HfO2 (Pca21), Si on Hf's site next to interstitial H, charge 0, spin 1/2, about C1 symmetry, nucleus: O with 3 Hf at 2.06 to 2.13 Å, 2.78 Å from the atom with the most spin by HSE06 (remark: this charge is never the stable one; the electron may be partly the host's own) => principal ¹⁷O hyperfine value (smallest in size) -15.0 MHz, principal ¹⁷O hyperfine value (middle in size) -15.0 MHz, principal ¹⁷O hyperfine value (largest in size) -26.5 MHz, core-polarization part of the isotropic ¹⁷O hyperfine coupling 2.66 MHz